With r²SCAN+rVV10, we obtain for N on Te's site in alpha-GeTe (space group R3m) a Bader charge of the N atom in charge state -1 of -1.53 e.
Calculations on a nitrogen interstitial defect in monoclinic zirconium(IV) oxide with DFT-r2SCAN yield a Bader charge of the N atom in charge state +3 of 0.49 e, a Bader charge of the N atom in charge state +2 of 0.18 e, a Bader charge of the N atom in charge state +1 of -0.16 e, a Bader charge of the N atom in charge state 0 of -0.54 e and a Bader charge of the N atom in charge state -1 of -0.90 e.
Calculations on a neutral N atom on Si's site in H-capped 4H-SiC(0001) (0.98 nm² cell) with r²SCAN+rVV10 (remark: includes a rearrangement of the surface; the dopant has lost some of that site's bonds; charges from the smooth valence density) yield a Bader charge of the N atom (in the top atomic layer) of -0.99 e and a Bader charge of the N atom (in the third atomic layer) of -0.75 e.
With r²SCAN+rVV10, we obtain for a nitrogen interstitial defect in ZB indium monoarsenide a Bader charge of the N atom in charge state +1 of -1.24 e and a Bader charge of the N atom in charge state 0 of -1.45 e.
With DFT-r2SCAN, we obtain for interstitial N in 3C-SiC (space group F-43m) a Bader charge of the N atom in charge state +2 of -1.75 e and a Bader charge of the N atom in charge state 0 of -2.04 e.
Calculations on a nitrogen-for-arsenic substitution in zinc-blende aluminium arsenide with DFT-r2SCAN yield a Bader charge of the N atom in charge state 0 of -2.44 e.
Calculations on a nitrogen interstitial defect in monoclinic diarsenic triselenide with r²SCAN+rVV10 yield a Bader charge of the N atom in charge state -1 of -1.28 e.
Calculations on interstitial N in a stack of orthorhombic Hf0.5Zr0.5O2 between W(001) electrodes with 6.0 more O per nm² (in the electrode's outer plane at interface 1, 7.5×10¹³ per cm²) with DFT-PBEsol (remark: one site in one model) yield a nitrogen Bader charge of -1.42 e.